F at the bcc Mo Σ9 (221)[1-10] symmetric tilt GB, area per solute atom of 0.89 nm²
functional: PBEsol
remark: only its sign in r2SCAN was checked against measurements
Δ(2γ_int) per solute atom in the Rice-Wang model, solute in the as-cleaved position (negative = embrittling): -2.57 eV

Se impurity at the Σ9 (221)[1-10] symmetric tilt grain boundary in face-centered cubic Cu, area per solute atom of 0.77 nm²
functional: r2SCAN
remark: only its sign was checked against measurements
Δ(2γ_int) per solute atom in the Rice-Wang model, solute in the as-cleaved position (negative = embrittling): -1.86 eV
ΔW_sep (solute at its as-cleaved surface site): -0.39 J m-2

N-doped Σ13 (31-40)[0001] symmetric tilt grain boundary in hcp Ru, area per solute atom of 0.83 nm²
functional: PBEsol
remark: only its sign in r2SCAN was checked against measurements
Δ(2γ_int) per solute atom in the Rice-Wang model, solute in the as-cleaved position (negative = embrittling): -1.01 eV